{"compound": "orthorhombic GaCoAu4", "space_group": "Cmmm", "method": "DFT-r2SCAN", "average DOS within approximately ±0.2 eV of the Fermi level [states/eV per atom]": 0.318, "spin polarization around the Fermi energy [%]": -5.44, "modulus of rigidity (Hill average) [GPa]": 22.83, "Hill Young's modulus EH [GPa]": 65.02, "largest atomic spin magnetic moment [Bohr magnetons]": 1.959, "νH": 0.424}
{"compound": "tetragonal Ni3Ru3IrMo", "space_group": "P-4m2", "system": "on the lattice of MoIrCo3Ni3", "method": "DFT-PBEsol", "remark": "doubtful", "average DOS within approximately ±0.2 eV of the Fermi level [states/eV per atom]": 0.997}
{"compound": "TaVMo", "space_group": "Imma", "system": "+1.2% shear strain between [010] and [001]", "method": "DFT-PBEsol", "average DOS within approximately ±0.2 eV of the Fermi level [states/eV per atom]": 0.471, "strain energy [meV/atom]": 0.567, "shear stress τ [GPa]": 0.972}
{"compound": "tetragonal GaInCo2Ir2Hf2", "space_group": "P-4m2", "system": "+2% biaxial strain in the (001) plane", "method": "DFT-PBEsol", "average DOS within approximately ±0.2 eV of the Fermi level [states/eV per atom]": 0.596, "strain energy [meV/atom]": 12.95, "average in-plane stress (tensile positive) [GPa]": 6.865}
{"compound": "rhombohedral Y5N", "space_group": "R-3m", "system": "-0.75% uniaxial strain along [1-100]", "method": "DFT-PBEsol", "average DOS within approximately ±0.2 eV of the Fermi level [states/eV per atom]": 1.028, "strain energy [meV/atom]": 0.444, "uniaxial normal stress (compression negative) [GPa]": -0.737}
{"compound": "trigonal Ag4CuCo3", "space_group": "P3m1", "method": "MS-B86bl", "average DOS within approximately ±0.2 eV of the Fermi level [states/eV per atom]": 0.580, "spin polarization around the Fermi energy [%]": -49.99, "largest atomic spin magnetic moment [Bohr magnetons]": 1.999}
{"compound": "CuCo5", "space_group": "Cmmm", "method": "DFT-HSE06", "remark": "doubtful: the cells may be in different spin or electronic states, so their differences needn't come from the stated change", "average DOS within approximately ±0.2 eV of the Fermi level [states/eV per atom]": 0.419, "spin polarization around the Fermi energy [%]": -54.19, "largest atomic spin magnetic moment [Bohr magnetons]": 2.059}
{"compound": "tetragonal RuMnSe2", "space_group": "P-4m2", "method": "rev-vdW-DF2+SOC", "average DOS within approximately ±0.2 eV of the Fermi level [states/eV per atom]": 0.580, "largest atomic spin magnetic moment [Bohr magnetons]": 2.514, "largest absolute orbital contribution to an atom's magnetic moment [Bohr magnetons]": 0.039}